DFT results

## loss of one F atom from adsorbed RuOF to the Ru(0001) surface, leaving RuO* and F*, at an oxygen precoverage of 7.9 atoms per nm², cell cross-section 1.02 nm^2
optB88-vdW//rev-vdW-DF2 results
remark: this method puts whole depositions too far uphill
reaction energy relative to isolated adsorbed species, without coadsorbate interactions: 1.00 eV

## hydrogen-terminated Si(001)-2×1 surface, reaction H* + H* → H2(g) (recombinative desorption) at the two atoms of one dimer (Si-H and Si-H), periodic surface cell, 2.36 nm²
RPBE//r2SCAN+rVV10 results
remark: not checked against measurements
ΔE to the non-interacting products (reaction energy): 1.85 eV
energy of reaction to the adsorbed products (desorption not included): 1.86 eV
energy needed to release the adsorbed product into the gas phase: -0.02 eV

## OH-terminated amorphous Al2O3 (7.2 OH nm⁻²), reaction SiMe2(tBu)(NMe2) → SiMe2(tBu)* + NMe2* (SiMe2(tBu)(NMe2) = (tert-butyl)(dimethylamino)dimethylsilane), simulation cell cross-section 1.11 nm²
rev-vdW-DF2//r2SCAN+rVV10 results
remark: not checked against measurements; one patch of a glass that a learned potential made; other bonds change too; the slab has a lower form
energy change of reaction from isolated reactants to adsorbed products: -0.77 eV

## surface decomposition of AlBrCl2* to AlCl2* + Br* on the Al termination of Al3Ta(110)
rev-vdW-DF2 results
remark: this method puts whole depositions too far uphill
reaction energy relative to isolated adsorbed species, without coadsorbate interactions: 0.41 eV

## the reaction Al(CH3)3* → Al(CH3)2* + CH3* on Al-terminated θ-CuAl2(001)
rev-vdW-DF2 results
remark: this method puts whole depositions too far uphill
reaction energy relative to isolated adsorbed species, without coadsorbate interactions: -0.06 eV

## dried a-SiO2 with strained, exposed Si sites and 1.4 free OH/nm², reaction O-H* + SiMe3(NMe2) → O-SiMe3* + HNMe2 (SiMe3(NMe2) = (dimethylamino)trimethylsilane), simulation cell cross-section 1.45 nm²
ωB97M-V//r2SCAN+rVV10 results
remark: not checked against measurements; one patch of a glass that a learned potential made; the slab has a lower form
energy change of reaction from isolated reactants to adsorbed products: -1.58 eV
reaction energy to the fully separated products, referenced to the separated reactants: -1.06 eV
energy cost of desorbing the volatile by-product: 0.52 eV

## the reaction W(CH3C(CH2)(CH3)N)* → W* + CH3C(CH2)(CH3)N* on W(110)
rev-vdW-DF2 results
remark: this method puts whole depositions too far uphill
reaction energy relative to isolated adsorbed species, without coadsorbate interactions: -0.29 eV

## amorphous HfO2 with 6.7 OH per nm², reaction [C4H9S]* + HfI4 → I* + [C4H9S]HfI3 at a full inhibitor layer of butanethiol (bound by BuSH + OH* → C4H9S* + H2O; 3.3 per nm²), 1.19 nm² cell
r2SCAN+rVV10 results
remark: not checked against measurements; one patch of a glass that a learned potential made
reaction energy to the fully separated products, referenced to the separated reactants: -0.08 eV

## surface decomposition of CHNH* to HCN* + H* on the Al termination of Al3Ti(110)
r2SCAN+rVV10//rev-vdW-DF2 results
remark: not checked against measurements
reaction energy relative to isolated adsorbed species, without coadsorbate interactions: -0.01 eV

## the reaction NH2NH* → NH2* + NH* on Ir(111)
RPBE//rev-vdW-DF2 results
remark: not checked against measurements
reaction energy relative to isolated adsorbed species, without coadsorbate interactions: -1.03 eV

## breakdown of SiI(CH3)2 already adsorbed on copper (111) into SiICH3* and CH3*
rev-vdW-DF2 results
remark: not checked against measurements; an adsorbate has partly split
reaction energy relative to isolated adsorbed species, without coadsorbate interactions: 3.01 eV

## reaction Mo(cyclo[CCHCHCHCH])(Cp)* → Mo(Cp)* + cyclo[CCHCHCHCH]* on Si-terminated Mo3Si(110)
r2SCAN+rVV10//rev-vdW-DF2 results
remark: this method puts whole depositions too far uphill
reaction energy relative to isolated adsorbed species, without coadsorbate interactions: -0.18 eV

## the reaction EtCpH* → (EtCp)* + H* on Co/Si-terminated CoSi2(110), EtCpH: 1-ethylcyclopentadiene
rev-vdW-DF2 results
remark: not checked against measurements
reaction energy relative to isolated adsorbed species, without coadsorbate interactions: 0.28 eV

## clean (0001) surface of cobalt, reaction HfCp(OMe)3 → C8H13HfO3* + H* (by C-H scission; HfCp(OMe)3 = (cyclopentadienyl)trimethoxohafnium), simulation cell cross-section 0.84 nm²
r2SCAN+rVV10 results
remark: not checked against measurements
ΔE_rxn (separated reactants → adsorbed products, surface annealed): -2.12 eV

## decomposition of Al(CH3CH(CH2)CH3)2* to Al(CH3CH(CH2)CH3)* and CH3CH(CH2)CH3* on the Al/Sc-terminated (111) surface of Al3Sc
RPBE//rev-vdW-DF2 results
remark: this method puts whole depositions too far uphill
reaction energy relative to isolated adsorbed species, without coadsorbate interactions: 0.14 eV

## Si2N2O (amorphous), reaction Si-N + H2O → Si-OH + H-N of one molecule with one Si-N bond, N bound to 3 Si is displaced from Si with 1 O and 3 N ligands, at a single representative 1.75 Å bond forming Si–N–Si angles of 87° and 134°
r2SCAN on r2SCAN+rVV10 geometries results
remark: the same calculation in r2SCAN+rVV10 missed its lab check on reaction energies; a learned potential made the glass; other bonds change too; the attacked bond doesn't fully break
E(product) − E(empty glass) − E(free molecule): 0.84 eV

## reaction Al(dmap)I2* → AlI2* + dmap* on Al/Ni-terminated NiAl(110), dmap: 1-dimethylamino-2-propoxide
optB88-vdW//rev-vdW-DF2 results
remark: this method puts whole depositions too far uphill; a bond is so stretched that an adsorbate may be little more than its pieces
reaction energy relative to isolated adsorbed species, without coadsorbate interactions: 0.45 eV

## surface decomposition of AlH(CH3)* to Al(CH3)* + H* on the Al termination of RuAl(100)
optB88-vdW//rev-vdW-DF2 results
remark: this method puts whole depositions too far uphill
reaction energy relative to isolated adsorbed species, without coadsorbate interactions: 0.69 eV

## reaction chain-C6* → CCCC* + C2* on Si-terminated C54-TiSi2(111), chain-C6: a chain of bare carbon atoms
optB88-vdW//rev-vdW-DF2 results
remark: not checked against measurements; the surface itself rearranges
reaction energy relative to isolated adsorbed species, without coadsorbate interactions: 0.62 eV

## reaction Zr(N(CH3)2)4* + H* → Zr(N(CH3)2)3* + HN(CH3)2* on Si-terminated ZrSi2(021) (axes c < a < b)
RPBE//rev-vdW-DF2 results
remark: this method puts whole depositions too far uphill
reaction energy relative to isolated adsorbed species, without coadsorbate interactions: -0.21 eV

## surface decomposition of CH3CH2CH* to CH3CH2C* + H* on the Si termination of TaSi2(10-12)
optB88-vdW//rev-vdW-DF2 results
remark: not checked against measurements
reaction energy relative to isolated adsorbed species, without coadsorbate interactions: -0.24 eV

## surface reaction SiClF3* → SiF3* + Cl* on the Si-terminated IrSi(011) surface (axes b < a < c)
rev-vdW-DF2 results
remark: not checked against measurements
reaction energy relative to isolated adsorbed species, without coadsorbate interactions: -1.50 eV

## TiH(NH2)Cl(a) → Ti(NH2)Cl(a) + H(a) on TiN(100)-N/Ti
optB88-vdW//rev-vdW-DF2 results
remark: this method puts whole depositions too far uphill
reaction energy relative to isolated adsorbed species, without coadsorbate interactions: 0.82 eV

## cyclo[C(CH2CH3)(SiCl3)CHCHCHCH]* → cyclo[C(CH2CH3)(SiCl2)CHCHCHCH]* + Cl* on Ni/Si-terminated NiSi(111)
rev-vdW-DF2 results
remark: not checked against measurements
reaction energy relative to isolated adsorbed species, without coadsorbate interactions: -1.24 eV